Computed values

orthorhombic Pd₂SrSi (#63) by DFT-r2SCAN => Pd 4d orbital occupancy per atom 9.4, Pd 4d-band center vs. EF (occupied states) -3.40 eV, Si 3p orbital occupancy per atom 3.0, Si 3p-band center vs. EF (occupied states) -3.37 eV
V4Ni15Cu (P4/mmm) by DFT-r2SCAN => V 3d orbital occupancy per atom 3.9, V 3d-band center vs. EF (occupied states) -2.91 eV, Ni 3d orbital occupancy per atom 8.8, Ni 3d-band center vs. EF (occupied states) -2.38 eV, Cu 3d orbital occupancy per atom 9.8, Cu 3d-band center vs. EF (occupied states) -2.79 eV
tetragonal Zn₅Cu₄ (#139) by DFT-r2SCAN => average volume per atom 12.6 Å³ per atom
ScZr3C4 (P2/c) by DFT-r2SCAN => ε2^inter(3 eV) 8.3, ε2^inter(5 eV) 7.7